When BaSrCd₂Bi₂H₂ [P4mm] (1/1 superlattice) is calculated with DFT-HSE06, the absorption edge at α = 10 μm⁻¹ is 2.005 eV, the optical reflectance for 589 nm light is 41.87 %, the index of refraction at 589 nm is 4.578, the index of refraction at 193 nm is 0.927 and the absorption index k at 193 nm is 1.798.
When SrMgPF [P4/nmm] is calculated with DFT-PBEsol, the absorption edge at α = 10 μm⁻¹ is 2.998 eV, the optical reflectance for 589 nm light is 24.29 %, the index of refraction at 589 nm is 2.943, the absorption index k at 589 nm is 0.015, the index of refraction at 193 nm is 0.752 and the absorption index k at 193 nm is 1.832.
When Be₈CoIrAl₂ [P4̄m2] (2/2 superlattice) is calculated with DFT-PBEsol, the absorption edge at α = 10 μm⁻¹ is 1.040 eV, the optical reflectance for 589 nm light is 49.46 %, the index of refraction at 589 nm is 4.603, the absorption index k at 589 nm is 2.244, the index of refraction at 193 nm is 1.972 and the absorption index k at 193 nm is 2.641.
When CsCN [R3m] is calculated with DFT-PBEsol, the absorption edge at α = 10 μm⁻¹ is 5.599 eV, the optical reflectance for 589 nm light is 7.388 %, the index of refraction at 589 nm is 1.746, the absorption index k at 589 nm is 0.000, the index of refraction at 193 nm is 2.240 and the absorption index k at 193 nm is 0.317.
When SnSiO₄ [I4₁/a] is calculated with DD-RSH-CAM, the absorption edge at α = 10 μm⁻¹ is 6.242 eV, the optical reflectance for 589 nm light is 8.550 %, the index of refraction at 589 nm is 1.827, the absorption index k at 589 nm is 0.000, the index of refraction at 193 nm is 2.104 and the absorption index k at 193 nm is 0.174.
When Sr2SiGeO6 [Pmma] (2 + 2 superlattice) is calculated with DFT-PBEsol, the absorption edge at α = 10 μm⁻¹ is 5.618 eV, the optical reflectance for 589 nm light is 14.28 %, the index of refraction at 589 nm is 2.206, the absorption index k at 589 nm is 0.125, the index of refraction at 193 nm is 2.444 and the absorption index k at 193 nm is 0.259.
We ran DFT-r2SCAN on Tl₂Ag₂SeS [P2₁/m] (2/2 superlattice) and found that its absorption edge at α = 10 μm⁻¹ is 1.401 eV, its optical reflectance for 589 nm light is 35.75 %, its index of refraction at 589 nm is 3.603, its absorption index k at 589 nm is 1.116, its index of refraction at 193 nm is 1.606 and its absorption index k at 193 nm is 1.999.
We ran mBEEF on Ag₂SiSSe₂ [Cmc2₁] and found that its absorption edge at α = 10 μm⁻¹ is 2.480 eV, its optical reflectance for 589 nm light is 25.16 %, its index of refraction at 589 nm is 3.003, its absorption index k at 589 nm is 0.165, its index of refraction at 193 nm is 2.072 and its absorption index k at 193 nm is 1.482.
We ran MS0 on GaPO₄ [I4̄] and found that its absorption edge at α = 10 μm⁻¹ is 6.877 eV, its optical reflectance for 589 nm light is 4.411 %, its index of refraction at 589 nm is 1.532, its absorption index k at 589 nm is 0.000, its index of refraction at 193 nm is 1.795 and its absorption index k at 193 nm is 0.025. As measured, GaPO4 (quartz type, P3121) has a refractive index of 1.603 (at 589 nm).
We ran MS-PBEl on LaGaTeSe [Pm] (2/2 superlattice) and found that its absorption edge at α = 10 μm⁻¹ is 1.819 eV, its optical reflectance for 589 nm light is 45.55 %, its index of refraction at 589 nm is 4.815, its absorption index k at 589 nm is 1.249, its index of refraction at 193 nm is 1.111 and its absorption index k at 193 nm is 2.312.
When KNaTe [P4/nmm] is calculated with DFT-PBEsol, the absorption edge at α = 10 μm⁻¹ is 3.149 eV, the index of refraction at 193 nm is 1.042 and the absorption index k at 193 nm is 1.673.
When Mg₂C [Fm3̄m] is calculated with B3LYP, the absorption edge at α = 10 μm⁻¹ is 3.529 eV, the optical reflectance for 589 nm light is 22.13 %, the index of refraction at 589 nm is 2.777, the absorption index k at 589 nm is 0.000, the index of refraction at 193 nm is 1.686 and the absorption index k at 193 nm is 1.512.